Formula; Space group; Case; Functional; Remark; Result
zinc-blende BP; -; Ta incorporated on the B sublattice, neutral charge state, spin moment 2 μB, defect density 1×10²⁰ cm⁻³, within the RTA at 300 K; r2SCAN + T-matrix and Boltzmann transport; "this method missed its lab check; leaves out scattering by the defect's spin or reorientation"; "ν at 50% cumulative κL 6.0 THz; phonon mean free path at 50% cumulative thermal conductivity 73 nm"
gaseous TiF(NH2)⁻; -; doublet, anion of: amidofluorotitanium; ωB97X-D3(BJ); -; "Ti-F internuclear distance 1.854 Å; Ti-N internuclear distance 1.950 Å; θ(F–Ti–N) 144 °"
reaction Mo((CH3)3CN)2(N(CH3)2)2* → Mo((CH3)3CN)(N(CH3)2)2* + (CH3)3CN* on Mo(110) precovered with 9.1 NH per nm²; -; slab area 1.75 × 10⁻¹⁴ cm² per cell; harmonic transition-state theory on rev-vdW-DF2; "this method missed its lab check on clean surfaces' barriers; it may split as it lands; the layer rearranges into a higher form than its reference, and a lower one may exist; may be too fast, as any rise to the separated fragments isn't counted"; "log₁₀ of the forward rate constant kf (s⁻¹) at 200 °C -9.2; log₁₀ of the forward rate constant kf (s⁻¹) at 300 °C -6.6; log₁₀ of the forward rate constant kf (s⁻¹) at 400 °C -4.8"
the reaction Ta(N(CH3)2)3(NH)* → Ta(HN(CH3)2)(N(CH3)2)2N* on N-terminated ε-TaN(10-11); -; -; rev-vdW-DF2; -; "length of the breaking N-H bond in the transition state 1.28 Å; d(N–H) at the transition state for the incipient bond 1.32 Å; TS imaginary mode frequency with a frozen slab (absolute value) 1434 cm⁻¹; net charge on the adsorbate at the saddle point (Bader partitioning) -0.62 e; E_ZPE(TS) − E_ZPE(IS) -0.11 eV"
non-crystalline In–Ga–Zn oxide with [In]:[Ga]:[Zn] = 2:1:3; -; "In atom (with a share of the trapped electrons; neighbours O at 2.08, 2.09, 2.34 and 2.46 Å; nearest metal Ga at 2.62 Å; 2.65 Å from the defect) at interstitial H (charge -1; as a hydroxyl; nearest metals Zn at 2.4 Å, Zn at 2.5 Å, In at 2.6 Å, In at 2.6 Å and In at 2.7 Å)"; r²SCAN; "a learned potential made the glass; metals trap two of the electrons, and in HSE06 such forms are almost never as stable as charge +1; includes a lasting rearrangement of the glass"; change in atomic-sphere s occupancy Δns (same atom, with the defect minus without) 0.10
isolated Ba⁰–Pt⁰ atom pair; -; lowest-lying state found, central collision (b = 0), energy in the centre-of-mass frame; scalar-relativistic Hartree-Fock; not checked against measurements; "distance of closest approach at 300 eV 1.033 Å; distance of closest approach at 1000 eV 0.778 Å; distance of closest approach at 3000 eV 0.572 Å"
HF adsorbed on NH2/NH3-terminated AlN(0001), 3 NH2 and 1 NH3 per 4 top Al atoms; -; coverage 1.00 per nm², reacted: split into F (on Al) and H (on N), 1 F-H bond opened; rev-vdW-DF2//r2SCAN+rVV10; "not checked against measurements; the slab has an unscreened polarization field; other products may be lower"; reactive adsorption energy relative to the gas-phase molecule (negative = exothermic) -1.58 eV
wurtzite AlN co-doped with B (4.17% of cation sites) and Y (4.17% of cation sites); -; cell and ions relaxed to zero stress, single Al44B2Y2N48 SQS cell; r²SCAN; -; "static k value perpendicular to the c-axis at fixed strain 8.54; static dielectric constant parallel to c at constant strain, ε∥^S 9.78"
SiMe3(OEt) adsorbed on hydroxylated monoclinic HfO2(-111), with 2.3 terminal OH and 2.3 bridging OH per nm²; -; adsorbed without dissociation, 0.76/nm²; ωB97M-V//r2SCAN+rVV10; not checked against measurements; adsorption energy (negative if bound) -1.38 eV
PtCl2(CO)⁺ → CO⁺ + PtCl2 (gas phase); -; -; ωB97M-V//ωB97X-D3(BJ); not checked against measurements; D(0 K) 5.82 eV
the gas-phase reaction GeFCl3 → GeFCl2 + Cl; -; -; CCSD(T)//PBE0-D3(BJ); -; enthalpy of bond dissociation at 298 K 380.3 kJ/mol
bare α-Al2O3(0001); -; reaction Al* + 3 HCl(g) + 2 PMe3(g) → Al vacancy holding 3 H + AlCl3(PMe3)2(g) at a top Al atom (originally bonded to 3 O), 1.37 nm² cell; RPBE//r2SCAN+rVV10; not checked against measurements; overall ΔE per removed atom -2.77 eV
Zr2PdSb3; P-4m2, tetragonal; DFT-r2SCAN optimised crystal structure; LAK + Boltzmann transport with a constant mean free path; not checked against measurements; "Δρ⊥/ρ0 (orbital, averaged over three axes, Bλ = 100 T·nm) 3.3 %; Δρ⊥/ρ0 (orbital, averaged over three axes, Bλ = 1000 T·nm) 86 %; orbital magnetoresistance with field parallel to current (average of three axes, B times mean free path = 100 T nm) 1.4 %; orbital magnetoresistance with field parallel to current (average of three axes, B times mean free path = 1000 T nm) 12 %"
non-crystalline In–Ga–Zn oxide with [In]:[Ga]:[Zn] = 5:1:6; -; "Zn atom (bonded to 4 O; to 5 O without the defect; 3.45 Å from the defect) at an O vacancy holding one H (charge -1; as H on metal; the missing O was bonded to 2 In and 2 Zn; nearest metals In at 1.6 Å, In at 1.9 Å, In at 2.5 Å, Zn at 2.5 Å and Zn at 2.8 Å)"; r²SCAN; "such values missed their lab check; a learned potential made the glass; it may ionize in a larger cell; metals trap two of the electrons, and in HSE06 such forms are almost never as stable as charge +1; includes a lasting rearrangement of the glass"; "zinc-67 quadrupolar coupling C_Q 16.9 MHz; quadrupole asymmetry parameter η 0.32"
reduced-density amorphous InGaZnO4 (ρ = 4.75 g cm⁻³); -; "Zn atom (with a share of the trapped electrons; neighbours O at 1.96, 2.05 and 2.05 Å; nearest metal In at 2.70 Å; 3.64 Å from the defect) at interstitial H (charge -1; as a hydroxyl; nearest metals Zn at 2.5 Å, In at 2.9 Å, Ga at 3.3 Å, Ga at 3.4 Å and Zn at 3.6 Å)"; LAK on r2SCAN geometries; "such values missed their lab check; a learned potential made the glass; it may ionize in a larger cell; metals trap two of the electrons, and in HSE06 such forms are almost never as stable as charge +1"; "zinc-67 quadrupolar coupling C_Q 28.6 MHz; quadrupole asymmetry parameter η 0.27"
zinc-blende AlAs; F-43m, cubic; Cu incorporated on the Al sublattice, charge -2, defect conc. 1E20 cm-3, w/o free-carrier scattering; PBEsol (partly with r2SCAN force constants) + T-matrix and Boltzmann transport; "the same calculation in r2SCAN missed its lab check on dopants that give free carriers; the defect's scattering is probably a little low"; "average phonon-defect scattering rate at 0.5 THz due to force-constant changes only 0.0086 ns⁻¹; average phonon-defect scattering rate at 1 THz due to force-constant changes only 0.15 ns⁻¹; average phonon-defect scattering rate at 1.5 THz due to force-constant changes only 1.2 ns⁻¹; average phonon-defect scattering rate at 2 THz due to force-constant changes only 12 ns⁻¹; average phonon-defect scattering rate at 3 THz due to force-constant changes only 45 ns⁻¹; average phonon-defect scattering rate at 4 THz due to force-constant changes only 43 ns⁻¹"